First-principles data

Formula; Theory; Remark; Thermochemical onset at 0 K [eV]
gas-phase dissociative electron attachment e⁻ + ZrCl4(NMe3) → ZrCl3(NMe3) + Cl⁻; r²SCAN-D4//ωB97X-D3(BJ); not checked against measurements; 1.16
the gas-phase dissociative electron attachment e⁻ + GeCl2 → GeCl + Cl⁻; B2GP-PLYP-D3(BJ)//ωB97X-D3(BJ); not checked against measurements; 0.53
dissociative attachment process e + TiF(NH2) → F⁻ + Ti(NH2) in the gas phase; ωB97M-V//ωB97X-D3(BJ); not checked against measurements; 3.14
electron-impact fragmentation of RhOBr gas into the cation RhBr⁺ and the atomic anion O⁻; CCSD(T)//ωB97X-D3(BJ); "not checked against measurements; some of this molecule's thresholds have a large triples correction"; 11.24
the gas-phase dissociative ionization e⁻ + CFBrI → CFI⁺ + Br + 2 e⁻; B2GP-PLYP-D3(BJ)//ωB97X-D3(BJ); not checked against measurements; 11.29
dissociative attachment process e + TeO(OH) → O⁻ + Te(OH) in the gas phase; B2GP-PLYP-D3(BJ)//ωB97X-D3(BJ); not checked against measurements; 2.42
gas-phase dissociative ionization e⁻ + InH(OMe)2 → InH(OMe) + OCH3⁺ (rearranged) + 2 e⁻; B2GP-PLYP-D3(BJ)//ωB97X-D3(BJ); not checked against measurements; 10.31
gas-phase dissociative electron attachment e⁻ + Si(nBu)F3 → SiF3 + nBu⁻; ωB97M-V//ωB97X-D3(BJ); not checked against measurements; 4.32